Calculated properties

Within the Wannier-Mott model (on r2SCAN's masses and permittivity), Na<sub>2</sub>ZnSiSe<sub>4</sub> [I-4] is found to have an exciton radius in the hydrogenic Wannier-Mott model of 15.1 angstrom and a Wannier-Mott exciton binding energy of 0.098 eV. LiBC (lithium borocarbide) [P6<sub>3</sub>/mmc] was studied in the Wannier-Mott model (on r2SCAN's masses and permittivity), where its exciton radius in the hydrogenic Wannier-Mott model equals 50.5 angstrom and its Wannier-Mott exciton binding energy equals 0.014 eV. CuGaTe<sub>2</sub> (copper gallium ditelluride) [Pna2<sub>1</sub>] was studied in the Wannier-Mott model (on r2SCAN's masses and permittivity), where its exciton radius in the hydrogenic Wannier-Mott model equals 89.3 angstrom and its Wannier-Mott exciton binding energy equals 0.008 eV. Within the Wannier-Mott model (on r2SCAN's masses and permittivity), Cu2ZnGa2Se5 [C2] is found to have an exciton radius in the hydrogenic Wannier-Mott model of 77.5 angstrom and a Wannier-Mott exciton binding energy of 0.010 eV.